Calculated properties

Al(N(CH3)2)Br2* -> AlBr2* + N(CH3)2* on D023-ZrAl3(110), Al terminated
functional: RPBE//rev-vdW-DF2
remark: this method puts whole depositions too far uphill
ΔEr (each adsorbed species calculated separately): -0.16 eV

CHCCHCC* dissociation to CCCHCC* and H* on the Al/Co-terminated CoAl(110) surface at a preadsorbed Al coverage of 14.3 nm⁻², slab area 0.91 × 10⁻¹⁴ cm² per cell
functional: r2SCAN+rVV10//rev-vdW-DF2
remark: not checked against measurements; the surface itself rearranges; the slab's lower magnetic state isn't used
ΔEr (each adsorbed species calculated separately): 0.40 eV

Si(100)-(2×1), with one Cl on each dimer atom, etch step (*Si)SiCl3 + *Si-Cl → *Si-*Si + SiCl4(g) (SiCl4 leaving, with a neighbour's Cl; once the site has reacted with 2 Cl2), 1.18 nm² cell
functional: HSE06-D3(BJ)//r2SCAN+rVV10
remark: not checked against measurements; includes the strain of a crowded layer; the atom is taken from another neighbour than the equation's
reaction energy to separated products at the most favourable site found: -0.73 eV

bare α-quartz SiO2(0001), closed by siloxane bridges, reaction Ta(NMe2)5 → Ta(NMe2)4* + NMe2* (dissociative adsorption), 1.44 nm² cell
functional: RPBE//r2SCAN+rVV10
remark: not checked against measurements; another bond may react more easily; may be largely strain
energy of reaction from isolated reactants to product: 4.89 eV

hydroxylated m-HfO2(-111) (2.3 terminal OH nm⁻², 2.3 bridging OH nm⁻²), reaction O-H* + O-ZrCl3* → (O)2ZrCl2* + HCl (later ligand exchange; following O-H* + ZrCl4 → O-ZrCl3* + HCl; the grafted Zr is bonded to two O and one OH of the surface), simulation box cross-sectional area: 1.31 nm2
functional: RPBE//r2SCAN+rVV10
remark: not checked against measurements
ΔE_rxn (to separated products): 1.18 eV
reaction energy to the infinitely separated products, at the most favorable site found: 0.81 eV
energy of reaction to the adsorbed products, without desorption: 1.24 eV
energy of desorption of the volatile reaction product: -0.06 eV

GaN(0001) at θ(F) = 0.75 ML with respect to top-layer Ga, ligand transfer F* + Hhfac → hfac* + HF, which hands hfac to a top Ga atom (originally bonded to 3 N and 3 F), periodic surface cell, 1.40 nm² in area
functional: rev-vdW-DF2//r2SCAN+rVV10
remark: not checked against measurements; the polar slab has an unscreened field
energy of the separated products relative to the separated reactants, in the most stable surface configuration found: -1.07 eV

CH3CH(CH2)N* → CH3CH(CH)N* + H* on Co/Si-terminated CoSi2(110)
functional: RPBE//rev-vdW-DF2
remark: not checked against measurements
ΔEr (each adsorbed species calculated separately): 0.14 eV

surface reaction CHCHC_ads → C2H2_ads + C_ads at the Al-terminated (100) surface of NiAl
functional: r2SCAN+rVV10//rev-vdW-DF2
remark: not checked against measurements
ΔEr (each adsorbed species calculated separately): -0.87 eV

amorphous Ta2O5 surface with an OH density of 4.7 nm⁻², reaction O-Zr(C5H5)(NMe2)2* + H2O → O-Zr(C5H5)(NMe2)(OH)* + HNMe2 (co-reactant's ligand exchange; following O-H* + ZrCp(NMe2)3 → O-Zr(C5H5)(NMe2)2* + HNMe2; the grafted Zr is bonded to one O of the surface; one surface proton has also moved), slab model with a 1.27 nm² lateral cell
functional: RPBE//r2SCAN+rVV10
remark: not checked against measurements; one patch of a glass that a learned potential made; other bonds change too; the starting surface has a lower form
energy of reaction between isolated reactants and isolated products: -0.80 eV
reaction energy to the adsorbed product state, referenced to the separated reactants, before desorption: -0.48 eV
desorption energy of the volatile product: -0.33 eV

Ta(CH3O)3(NH2)(a) + H(a) → Ta(CH3O)2(NH2)(a) + CH3OH(a) on an ε-TaN(10-11) slab terminated by N atoms
functional: RPBE//rev-vdW-DF2
remark: this method puts whole depositions too far uphill
ΔEr (each adsorbed species calculated separately): 1.30 eV

MoSi2(110) surface step SiClI(a) → SiI(a) + Cl(a) (tetragonal phase, Mo/Si-terminated)
functional: rev-vdW-DF2
remark: not checked against measurements
ΔEr (each adsorbed species calculated separately): -0.14 eV

Ir(CH2CHCH2)(CO)* → Ir(CO)* + CH2CHCH2* on Ir(100)
functional: rev-vdW-DF2
remark: this method puts whole depositions too far uphill
ΔEr (each adsorbed species calculated separately): -0.03 eV